Computed values

According to DFT-LDA, a two-dimensional crystal of 1T-HfS2 (2 layers) has an ionization energy of 6.36 eV.
According to optB88-vdW, the (110) surface of Ca2Ti2MnO8 [C2/m] (10.4 Å film) has an ionization energy of 5.45 eV.
According to RPBE, the wurtzite InN(11-20) surface [P6_3mc] (7.1 Å film) has an ionization energy of 5.16 eV.
According to DFT (PBE), the chalcopyrite CuGaSe2(110) surface (8.1 Å film) has an ionization energy of 5.15 eV.
At the DFT (PBE) level, the Pb5Se4Te(110) surface [C2/m] (8.2 Å film) shows an ionization energy of 4.63 eV.
According to DFT (PBEsol), the (010) surface of MgCd3O4 [Amm2] (8.6 Å film) has an ionization energy of 5.39 eV.
At the PBE0@PBE level, a two-dimensional crystal of GaInSe2 shows an ionization energy of 6.67 eV.
At the DFT-LDA level, a two-dimensional crystal of PtS4Sn [P2/m] (3 layers) shows an ionization energy of 6.14 eV.